Calculated properties

GFN1-xTB (tight binding) run on Mo2SSe3 (Imm2), +2% biaxial (010) strain at constant perpendicular cell length (remark: doubtful: it relaxed to a cell whose proportions differ from the given one's by over 8%) finished: hole mass (harmonic mean over directions) = 1.317 m_e, energy relative to the unstrained cell = 7.701 meV/atom, mean in-plane stress, positive in tension = 3.041 GPa
revPBE run on In2YAlN4 (Cm) finished: hole mass (harmonic mean over directions) = 1.458 m_e
PW91 run on rutile magnesium difluoride (P4_2/mnm) finished: hole mass (harmonic mean over directions) = 3.141 m_e
DFT (PBE) run on BaSrHf2O6 (P4/mmm) (remark: doubtful) finished: hole mass (harmonic mean over directions) = 1.184 m_e